We ran r2SCAN meta-GGA on Al_Zn (site 1 of 2) in cadmium mercury zinc sulfide (Cd2Hg3Zn3S8) (space group P-4) (1 in 6) and found that its lattice parameter along the a axis is 5.754 Å, its unit cell dimension c is 11.34 Å, its doped-site bond distance d_avg, averaged over the 4 nearest neighbours is 2.279 Å and its per-atom volume change ΔV/V0 is 1.115 %.
We ran HSE06 hybrid DFT on Rh substituting for Co (11-fold site) in CaCo6As4 (space group P-6m2) (1 in 18) (remark: doubtful: the cell isn't fully relaxed) and found that its substitution energy is -1.41 eV.
We ran HSEsol on calcium manganese fluoride (CaMnF6) (space group C2/m) (remark: doubtful) and found that its CBM effective mass is 2.32 m_0.
When a nanosheet of Ga6Te3SeS2 (space group Cm) (1 layer) is calculated with r²SCAN+D3(BJ), the calculated smallest direct gap is 2.079 eV.
When As substituting for Se (site 1 of 3) in Pb4Sn3S4Se3 (space group Cm) (1 in 9) is calculated with DFT-LDA (remark: doubtful: it includes the strain energy of another functional's geometry), the substitution energy is 1.24 eV.
When silver copper aluminum selenide (AgCuAl2Se4) (space group Amm2) is calculated with PET-MAD-S 1.6 (machine-learned potential), the Hill-averaged shear modulus GH is 22.97 GPa, the modulus of elasticity (Hill average) is 61.30 GPa, the Poisson's ratio (Hill) is 0.334, the longitudinal wave speed cL in a polycrystal is 4.350 km s⁻¹, the polycrystalline transverse sound velocity is 2.171 km s⁻¹ and the Debye temperature from elastic constants is 254.8 K.
We ran r2SCAN meta-GGA on a neutral Co vacancy (next to 11 Co and 1 Pd) in Co8Pd (space group I4/mmm) (27-atom cell, Pd-rich) and found that its formation energy E_f is 1.68 eV.
We ran DFT (PBEsol) on the (1 1 0) facet of Ti-Rh-Co-Sn compound TiRhCoSn (space group F-43m) (4.4 Å film) (remark: not the ground state) and found that its net spin moment is 0.00 μB per atom.
We ran HSE06 hybrid DFT on the Ba-In-Ga-Bi compound Ba4InGa3Bi4 (space group P3m1) (remark: doubtful: it includes the strain energy of another functional's geometry) and found that its mixing enthalpy with respect to P3m1 BaGaBi and P3m1 BaInBi is 3.823 meV per atom.
We ran DFT (PBEsol) on the La-Ni-Ga compound LaNi2Ga (space group R-3m) and found that its volume is 17.7 Å³/atom.
When hafnium tin zinc nitride (HfSnZnN) (space group Cmcm) is calculated with DFT (PBEsol), the bulk elastic modulus is 63 GPa.
We ran PBEsol+DMFT on Ni substituting for Al in delafossite AgAlO2 (space group R-3m) (1 in 7) and found that its maximum long-time d-shell magnetic moment in the paramagnetic phase is 1.539 Bohr magnetons and its instantaneous d-shell moment (maximum over sites) is 1.709 Bohr magnetons.